Computed values

Q: What does DFT-HSE06 give for tetragonal PdPt2Se3 (space group No. 135)?
A: The V/N is 19.8 Å³/atom.

Task: estimate the DFT-r2SCAN result for orthorhombic Be2GaO2(BO3) (space group No. 74).
Answer: ε∞ 3.24, minimum optical phonon frequency at q = 0 91 1/cm and frequency of the highest optical mode at the Γ point (LO–TO splitting included) 1453 1/cm

Task: estimate the r²SCAN+rVV10 result for Sr7Ge5N4 (space group P21/m).
Answer: B0 55 GPa

Q: What does DFT-r2SCAN give for the (001) surface of Ba2Hg(BO3)2 (space group Pbca)?
A: The γ_surf is 0.39 J/m2.

Task: estimate the DFT-r2SCAN result for Zn4GeAs4 (space group P1).
Answer: formation energy from the elements -0.18 eV per atom

Task: estimate the r²SCAN+rVV10 result for monoclinic TlSbSe2 (space group No. 11).
Answer: formation energy from the elements -0.39 eV per atom

Task: estimate the DFT-r2SCAN result for cubic Sr6Mg23Zn (space group No. 225).
Answer: formation energy from the elements -0.07 eV per atom

Task: estimate the DFT-r2SCAN result for TiCrOs6B16 (space group P-6m2).
Answer: V/N 8.8 Å³/atom

Task: estimate the r²SCAN+U result for tetragonal CuBe4O5 (space group No. 115).
Answer: density 3.94 g/cc and formation energy with respect to competing phases 22 meV per atom

Task: estimate the DFT-PBEsol result for tetragonal Sc2Nb2VIn (space group No. 123).
Answer: calculated band gap Eg 0.00 eV

Q: What does DFT-HSE06 give for monoclinic Mg4CuAg3Sb4 (space group No. 9)?
A: The calculated lowest direct bandgap is 0.68 eV.

Q: What does DFT-r2SCAN give for rhombohedral Cu3Zn2S5 (space group No. 160)?
A: The minimum ħω_p over polarizations is 0.90 eV, the median-to-maximum ratio of the plasma frequencies along the three principal axes is 1, the flat-surface absorptance averaged over the solar spectrum is 46 %, the daylight transmittance at a film thickness of 200 nm is 19 %, the plasmonic quality factor −ε1/ε2 at 555 nm is 0.00 and the optical reflectivity at a wavelength of 555 nm is 3 %.

Task: estimate the DFT-HSE06 result for triclinic Bi3RuO7 (space group No. 2).
Answer: calculated band gap Eg 1.27 eV

When MoN (phase not stated) is measured, the density is 9180 kg/m³.
Q: What does DFT-r2SCAN give for WC-type molybdenum mononitride (space group No. 187)?
A: The density is 9.06 g/cc, the formation energy with respect to competing phases is 138 meV per atom, the E_coh per atom is 5.61 eV per atom and the density of states at the Fermi level is 0.53 per eV per atom.

Q: What does a learned potential, at 300 K with vibrations, on a structure that the potential relaxed and DFT didn't give for cubic Rb6SrF8 (space group No. 225)?
A: The vibrationally corrected equilibrium volume at room temperature (machine learning interatomic potential) is 23.85 Å³/atom.

Task: estimate the DFT-PBEsol result for the (100) surface of Sn4As3Se (space group I4/mmm).
Answer: γ_surf 0.37 J/m2

Q: What does DFT-r2SCAN give for zircon-type ytterbium orthovanadate?
A: The r2SCAN BTE mean free path Λ50 at 50% thermal conductivity accumulation at room temperature is 19.6 nm and the r2SCAN BTE 4ph share of heat-carrying phonon scattering at room temperature is 12.9 %.

Q: What does r²SCAN+rVV10 give for TlCu3In6SiTe13 (space group P1)?
A: The r2SCAN-BTE κl ∥ a at room temperature is 0.71 W/(m K), the lattice thermal conductivity along the b axis at room temperature (BTE, r2SCAN) is 0.71 W/(m K), the c-axis κ_lat at room temperature from first-principles Boltzmann transport (r²SCAN) is 0.76 W/(m K), the r2SCAN BTE mean free path Λ50 at 50% thermal conductivity accumulation at room temperature is 86.6 nm, the κL (avg., isotopically pure, 300 K, r2SCAN-BTE) is 0.72 W/(m K) and the r2SCAN BTE 4ph share of heat-carrying phonon scattering at room temperature is 15.0 %.

Q: What does r²SCANh give for HP-bismuth(III) oxide?
A: The ε∞ is 5.97, the minimum optical phonon frequency at q = 0 is -25 1/cm and the frequency of the highest optical mode at the Γ point (LO–TO splitting included) is 630 1/cm.

Task: estimate the DFT-HSE06 result for Cs2RbBiTe3 (space group P213).
Answer: calculated lowest direct bandgap 2.13 eV and calculated fundamental gap including spin–orbit effects 1.70 eV

Task: estimate the DFT-r2SCAN result for cubic La4Si3 (space group No. 220).
Answer: formation energy from the elements -0.76 eV per atom

Q: What does DFT-PBEsol give for cubic Sr2AlRhO6 (space group No. 225)?
A: The density is 5.94 g/cc, the formation energy with respect to competing phases is -31 meV per atom and the density of states at the Fermi level is 0.41 per eV per atom.

Q: What does HSE06+D3 give for rhombohedral Li6YBi2Sb (space group No. 160)?
A: The V/N is 18.6 Å³/atom.

Task: estimate the DFT-r2SCAN result for hexagonal NiMoN2 (space group No. 194).
Answer: formation energy from the elements -0.33 eV per atom